DFT (PBEsol) run on monoclinic Ga3AlP3As [Cm], uniaxial [010] strain of +1.5% finished: calculated smallest direct gap = 1.357 eV
DFT (PBE) run on trigonal Cu2InAlO4 [P-3m1], using the Cu2GaAlO4 cell parameters finished: calculated smallest direct gap = 1.511 eV